HSE06 hybrid DFT run on ThCdK2Te4 in P2/m finished: computed band gap Eg = 1.55 eV
DFT-LDA run on rock-salt SnSe in Fm-3m, +1.2% uniaxial strain along [110] finished: computed band gap Eg = 0.00 eV [lab value: unstrained SnSe (orthorhombic distorted rock salt): band gap 0.9 eV (300 K, indirect)]
DFT (PBEsol) run on CuNi2Ti in I-4m2 finished: computed band gap Eg = 0.00 eV
r2SCAN meta-GGA run on Li3TaSe2Te2 in Cmm2 finished: computed band gap Eg = 2.30 eV
r2SCAN50 run on AcGaF6 in R-3m finished: computed band gap Eg = 12.75 eV
PBE0-1/3 run on MgSiO3 post-perovskite finished: computed band gap Eg = 8.68 eV [lab value: MgSiO3 (enstatite, Pbca): band gap 8.8 eV (300 K, normal-incidence specular reflectance)]
OFR2 run on Ir3Pt3V2 in P-6m2 finished: computed band gap Eg = 0.00 eV
DFT (PBEsol) run on Sn2ZnMgAs4 in Pc finished: computed band gap Eg = 0.22 eV
AM05 run on MgS in I-4m2, on the lattice of MnS finished: computed band gap Eg = 3.54 eV
TASK run on Pt4Si3Ge in Pm, -1% uniaxial strain along [001] finished: computed band gap Eg = 0.00 eV
HSE06 hybrid DFT run on Ag2Zn3Sr in P6/mmm, on the lattice of SrAu3Ag2 finished: computed band gap Eg = 0.00 eV
TASK run on ZnCd3Te3S in Pmm2, +2% uniaxial strain along [001], other dimensions held finished: computed band gap Eg = 1.57 eV
DFT (PBEsol) run on Ga2Ca2SrAs4 in C2/m finished: computed band gap Eg = 0.00 eV
DFT-LDA run on InKCs2Br4 in P2/m, at 4.5 GPa finished: computed band gap Eg = 2.66 eV
GW (G0W0 from r2SCAN) run on Zn3CdAl4As4O4 in P1 finished: computed band gap Eg = 1.48 eV
WC run on Si2C in I-4m2 finished: computed band gap Eg = 0.00 eV